Simulation summary

Compound & Symmetry & Theory & Remark & Result \\
\hline
Zr4NiRu3 & Im-3m, cubic & r2SCAN & - & maximum local moment m_max 0.68 μ_B; magnetic polarization J 0.00 T; absolute spin polarisation at the Fermi level 0.00 %; lowest energy among non-FM spin configurations, referenced to FM -46 meV per magnetic atom \\
BiRuO5 & P1, triclinic & r2SCAN+rVV10 & - & maximum local moment m_max 0.43 μ_B; magnetic polarization J 0.00 T; lowest energy among non-FM spin configurations, referenced to FM -2 meV per magnetic atom \\
Ni12Pt3Al & P4/mmm, tetragonal & r2SCAN & - & maximum local moment m_max 0.92 μ_B; magnetic polarization J 0.57 T; absolute spin polarisation at the Fermi level 68 %; lowest energy among non-FM spin configurations, referenced to FM 7 meV per magnetic atom \\
V3S4 & C2/m, monoclinic & r2SCAN & - & maximum local moment m_max 1.84 μ_B; magnetic polarization J 0.00 T; lowest energy among non-FM spin configurations, referenced to FM -107 meV per magnetic atom \\
NbRhSb & F-43m & r2SCAN & - & maximum local moment m_max 0.69 μ_B; magnetic polarization J 0.19 T; absolute spin polarisation at the Fermi level 85 %; lowest energy among non-FM spin configurations, referenced to FM 49 meV per magnetic atom \\
MgFe2 & Fd-3m, cubic & r2SCAN & - & maximum local moment m_max 2.73 μ_B; magnetic polarization J 1.34 T; absolute spin polarisation at the Fermi level 59 %; lowest energy among non-FM spin configurations, referenced to FM 40 meV per magnetic atom \\
Fe4CoAl2 & R-3m, rhombohedral & r2SCAN & - & maximum local moment m_max 2.69 μ_B; magnetic polarization J 1.50 T; absolute spin polarisation at the Fermi level 32 %; lowest energy among non-FM spin configurations, referenced to FM 78 meV per magnetic atom \\
MoCoSi & Pnma, orthorhombic & r2SCAN & - & maximum local moment m_max 0.66 μ_B; magnetic polarization J 0.28 T; absolute spin polarisation at the Fermi level 34 %; lowest energy among non-FM spin configurations, referenced to FM 7 meV per magnetic atom \\
Sc2CoCuSn2 & P3m1, trigonal & r2SCAN & - & maximum local moment m_max 1.53 μ_B; magnetic polarization J 0.00 T; absolute spin polarisation at the Fermi level 0.00 %; lowest energy among non-FM spin configurations, referenced to FM -77 meV per magnetic atom \\
Mn4O7 & P-1 & r2SCAN & - & maximum local moment m_max 3.15 μ_B; magnetic polarization J 0.00 T; lowest energy among non-FM spin configurations, referenced to FM -55 meV per magnetic atom \\
V4FeGa & C2/m, monoclinic & r2SCAN & - & maximum local moment m_max 2.37 μ_B; magnetic polarization J 0.20 T; absolute spin polarisation at the Fermi level 10 %; lowest energy among non-FM spin configurations, referenced to FM 8 meV per magnetic atom \\
DyLu2Co9 & R-3m, rhombohedral & PBEsol & 4f moments left out & maximum local moment m_max 1.47 μ_B; magnetic polarization J 0.76 T; absolute spin polarisation at the Fermi level 65 %; lowest energy among non-FM spin configurations, referenced to FM 16 meV per magnetic atom \\